DFT results

Q: What does r²SCAN give for ZnGa6Sn (P4/mmm)?
A: The average Bader volume of Zn is 15.6 Å³, the average Bader volume of Ga is 18.5 Å³ and the average Bader volume of Sn is 23.5 Å³.